## trigonal Zr₂NbN₃ (P3̄m1, trigonal), +2% biaxial strain parallel to (0001)
GGA-PBEsol results
remark: doubtful
energy difference ΔE with respect to the unstrained lattice: 12.56 meV/atom

## hexagonal aluminum diboride (AlB₂) (P6/mmm, hexagonal), -3% biaxial strain parallel to (0001)
MACE-MPA-0 (machine-learned potential) results
energy difference ΔE with respect to the unstrained lattice: 27.14 meV/atom
average in-plane normal stress (+ tensile, − compressive): -18.57 GPa

## ZrTiS4 (P-3m1), +3% biaxial strain in the (0001) plane, other dimensions held
SevenNet-0+D3(BJ) (machine-learned potential) results
energy difference ΔE with respect to the unstrained lattice: 17.54 meV/atom
average in-plane normal stress (+ tensile, − compressive): 4.466 GPa

## orthorhombic Ba₃ZrTi₂O₉ (Cmm2, orthorhombic), +1.6% biaxial strain in (100), no Poisson relaxation
GGA-PBEsol results
energy difference ΔE with respect to the unstrained lattice: 6.346 meV/atom
average in-plane normal stress (+ tensile, − compressive): 4.930 GPa

## orthorhombic Ni₂AuSn (Cmcm, orthorhombic), uniaxial ε_[100] = +2.4%, ε_⊥ = 0
PET-MAD-S 1.6 (machine-learned potential) results
energy difference ΔE with respect to the unstrained lattice: 3.669 meV/atom
applied uniaxial stress (σ > 0 for tension): 3.270 GPa

## tetragonal tantalum nitride (TaN) (I4₁md, tetragonal), -0.5% biaxial strain parallel to (110)
PET-OMat-S (machine-learned potential) results
energy difference ΔE with respect to the unstrained lattice: 1.255 meV/atom
average in-plane normal stress (+ tensile, − compressive): -3.541 GPa

## monoclinic ordered Ta₁.₅Nb₁.₅Br₈ (Cm, monoclinic), -0.5% biaxial strain parallel to (001)
rev-vdW-DF2 results
energy difference ΔE with respect to the unstrained lattice: 0.537 meV/atom
average in-plane normal stress (+ tensile, − compressive): -0.668 GPa

## HfSiO4 (Cmmm), +1.5% uniaxial strain along [001]
GGA-PBEsol results
energy difference ΔE with respect to the unstrained lattice: 2.421 meV/atom
applied uniaxial stress (σ > 0 for tension): 5.197 GPa

## monoclinic Mg₃Cd₄SeTe₆ (Cm, monoclinic), +2% biaxial strain in (001), no Poisson relaxation
PBEsol+D3 results
energy difference ΔE with respect to the unstrained lattice: 7.668 meV/atom
average in-plane normal stress (+ tensile, − compressive): 1.843 GPa

## trigonal Te (P3221), -2.25% biaxial strain in the (0001) plane, other dimensions held
vdW-DF2 results
remark: doubtful: it relaxed to a cell whose proportions differ from the given one's by over 8%
energy difference ΔE with respect to the unstrained lattice: 5.353 meV/atom
average in-plane normal stress (+ tensile, − compressive): -0.979 GPa

## alpha2-trititanium aluminide, +0.5% uniaxial strain parallel to [0001]
r2SCAN+rVV10 results
energy difference ΔE with respect to the unstrained lattice: 0.264 meV/atom
applied uniaxial stress (σ > 0 for tension): 0.965 GPa

## BN (P-6m2), +2% biaxial strain in the (0001) plane, other dimensions held
rev-vdW-DF2 results
energy difference ΔE with respect to the unstrained lattice: 22.64 meV/atom
average in-plane normal stress (+ tensile, − compressive): 19.63 GPa

## rutile SnO2 (P42/mnm), +1% biaxial strain in the (001) plane
PBE+D3 results
energy difference ΔE with respect to the unstrained lattice: 2.004 meV/atom
average in-plane normal stress (+ tensile, − compressive): 2.500 GPa

## AuAgPb3 (C2), -4.5% uniaxial strain along [001]
r²SCAN results
remark: doubtful
energy difference ΔE with respect to the unstrained lattice: -1.571 meV/atom

## trigonal Ga₂AlAsSb₂ (P3m1, trigonal), +0.5% biaxial strain parallel to (0001)
WC results
energy difference ΔE with respect to the unstrained lattice: 0.507 meV/atom
average in-plane normal stress (+ tensile, − compressive): 0.605 GPa

## hexagonal Ir₅B₄ (P6₃/mmc, hexagonal), +2% biaxial strain parallel to (0001)
GGA-PBEsol results
remark: doubtful
energy difference ΔE with respect to the unstrained lattice: 8.067 meV/atom